First-principles data

compound  symmetry  functional  result
Cu2HgGeSeS3  Cm  r2SCAN  single-crystal elastic constant C46 -0.3 GPa
ScSe2  P-1  r2SCAN+rVV10  single-crystal elastic constant C11 95.5 GPa; single-crystal elastic constant C12 12.3 GPa; single-crystal elastic constant C13 21.3 GPa; single-crystal elastic constant C22 36.6 GPa; single-crystal elastic constant C23 25.9 GPa; single-crystal elastic constant C33 75.2 GPa
Na2BaCuV2O8  C2/c  r2SCAN  single-crystal elastic constant C11 119 GPa; single-crystal elastic constant C12 56.3 GPa; single-crystal elastic constant C13 41.1 GPa; single-crystal elastic constant C22 106 GPa; single-crystal elastic constant C23 47.6 GPa; single-crystal elastic constant C33 147 GPa
ZnP4  P2_1/c  r2SCAN  single-crystal elastic constant C11 116 GPa; single-crystal elastic constant C12 45.6 GPa; single-crystal elastic constant C13 36.0 GPa; single-crystal elastic constant C22 123 GPa; single-crystal elastic constant C23 33.4 GPa; single-crystal elastic constant C33 137 GPa
Dy(NO3)3  P2_1/c  r2SCAN+rVV10  single-crystal elastic constant C46 -0.5 GPa
MgGaAlO4  P4_122  r2SCAN  single-crystal elastic constant C11 349 GPa; single-crystal elastic constant C12 75.2 GPa; single-crystal elastic constant C13 156 GPa; single-crystal elastic constant C33 266 GPa; single-crystal elastic constant C44 137 GPa; single-crystal elastic constant C66 56.4 GPa
VCr3Rh4  I4/mmm  r2SCAN  single-crystal elastic constant C11 260 GPa; single-crystal elastic constant C12 140 GPa; single-crystal elastic constant C13 162 GPa; single-crystal elastic constant C33 288 GPa; single-crystal elastic constant C44 136 GPa; single-crystal elastic constant C66 138 GPa
Zr2AlSe  Cmcm  r2SCAN  single-crystal elastic constant C11 151 GPa; single-crystal elastic constant C12 59.5 GPa; single-crystal elastic constant C13 106 GPa; single-crystal elastic constant C22 174 GPa; single-crystal elastic constant C23 56.0 GPa; single-crystal elastic constant C33 186 GPa